Calculated properties

## (110) tetragonal Au2MnMg surface (P4/mmm), 4.5 Å thin film
BLYP results
net moment: 1.09 μB/atom

## orthorhombic IrSc3O (Cmcm), sulfur substituting for oxygen, 1 in every 6 substituted
HISS results
density of states within about 0.4 eV of the Fermi level: 0.476 states/eV per atom

## CoPt2Cu (I4/mmm), (100) surface, 7.6 Å film
GGA-PBEsol results
net moment: 0.65 μB/atom

## monoclinic Ta2FeO6 (C2/m)
HSE06 hybrid DFT results
largest spin moment on one atom: 3.714 μB
experiment: Ta2FeO6 (P42/mnm): ordered moment 4.08 μB (for Fe)